Calculated properties

Formula & Case & Functional & Remark & Molecular adsorption energy (negative if bound) [eV] \\
\hline
clean W(110) & (cyclopentadienyl)tris(dimethylamido)zirconium adsorbed on a full inhibitor layer of aniline (bound by aniline → C6H6N* + ½ H2; 2.7 per nm²), less one molecule per cell,, surface cell area 1.48 nm² & rev-vdW-DF2//r2SCAN+rVV10 & not checked against measurements & -1.45 \\
amorphous HfO$_2$ with 6.7×10¹⁴ OH/cm² & H2O adsorbed on a full inhibitor layer of isopropanol (bound by iPrOH + OH* → C3H7O* + H2O; 5.0 per nm²), surface cell area 1.19 nm² & HSE06-D3(BJ)//r2SCAN+rVV10 & r2SCAN+rVV10 missed its lab check on layers' densities and losses; one patch of a glass that a learned potential made & -0.71 \\
clean TiN (100) facet & GaCl3 adsorbed on a full inhibitor layer of aniline (bound by aniline → C6H6N* + ½ H2; 4.5 per nm²), surface cell area 1.78 nm² & r2SCAN+rVV10 & not checked against measurements; its electronic state is in doubt & -0.96 \\
clean Ru(0001) & RuO4 adsorbed on a full inhibitor layer of 1-octanethiol (bound by OctSH → C8H17S* + ½ H2; 5.7 per nm²), surface cell area 1.57 nm² & optB88-vdW//r2SCAN+rVV10 & not checked against measurements; it binds more strongly between the inhibitors; the adsorbed precursor is ionized, so this holds only at about one per cell & -0.78 \\